InGaRhS4 (Imma)
functional: r²SCAN
elastic constant C11: 139 GPa
elastic constant C12: 47.8 GPa
elastic constant C13: 62.6 GPa
elastic constant C22: 122 GPa
elastic constant C23: 59.8 GPa
elastic constant C33: 110 GPa